First-principles data

[r²SCAN-D4//PBE0-D3(BJ)] the gas-phase reaction BiCl2(NHtBu) → BiCl2 + NHtBu (remark: not checked against measurements): bond dissociation enthalpy at 298 K = 203.6 kJ/mol
[ωB97M-V//PBE0-D3(BJ)] gas-phase reaction Zr(NHMe)4 → Zr(NHMe)3 + NHMe (remark: not checked against measurements): bond dissociation enthalpy at 298 K = 383.3 kJ/mol, Gibbs energy of reaction at 298 K and 1 bar = 332 kJ/mol, Gibbs energy of reaction at 500 K and 1 bar = 296 kJ/mol, Gibbs energy of reaction at 700 K and 1 bar = 260 kJ/mol
[r²SCAN-D4//PBE0-D3(BJ)] the gas-phase reaction W(NtBu)2(NEt2)2 → W(NtBu)2(NEt2) + NEt2 (remark: not checked against measurements): bond dissociation enthalpy at 298 K = 335.6 kJ/mol
[ωB97M-V//PBE0-D3(BJ)] the gas-phase reaction Be(OEt)2 → Be(OEt) + OEt (remark: not checked against measurements): bond dissociation enthalpy at 298 K = 513.3 kJ/mol, Gibbs energy of reaction at 298 K and 1 bar = 460 kJ/mol, Gibbs energy of reaction at 500 K and 1 bar = 421 kJ/mol, Gibbs energy of reaction at 700 K and 1 bar = 381 kJ/mol
[ωB97M(2)//PBE0-D3(BJ)] the gas-phase reaction CoH(CO)4 → CoH(CO)3 + CO (remark: this method missed its lab check): bond dissociation enthalpy at 298 K = 205.4 kJ/mol
[ωB97M(2)//PBE0-D3(BJ)] gas-phase reaction Sn(NH2)(NMe2)3 → Sn(NMe2)3 + NH2 (remark: not checked against measurements): bond dissociation enthalpy at 298 K = 299.8 kJ/mol
[PBE0-D3(BJ)] the gas-phase reaction As(OH)2 → As(OH) + OH (remark: not checked against measurements): bond dissociation enthalpy at 298 K = 339.9 kJ/mol, reaction entropy at 298 K and 1 bar = 129 J/(mol K)
[ωB97M(2)//PBE0-D3(BJ)] gas-phase reaction GeHMe3 → GeHMe2 + Me: bond dissociation enthalpy at 298 K = 340.9 kJ/mol
[PBE0-D3(BJ)] gas-phase reaction In(NH2)2(NMe2) → In(NH2)(NMe2) + NH2 (remark: not checked against measurements): bond dissociation enthalpy at 298 K = 281.9 kJ/mol, reaction entropy at 298 K and 1 bar = 159 J/(mol K)
[ωB97M(2)//PBE0-D3(BJ)] the gas-phase reaction SnEt3 → SnEt2 + Et: bond dissociation enthalpy at 298 K = 156.2 kJ/mol
[ωB97M(2)//PBE0-D3(BJ)] gas-phase reaction BMe3(PH3) → BMe3 + PH3 (remark: this method missed its lab check): bond dissociation enthalpy at 298 K = 8.9 kJ/mol
[ωB97M(2)//PBE0-D3(BJ)] gas-phase reaction CF3I → CF3 + I: bond dissociation enthalpy at 298 K = 222.7 kJ/mol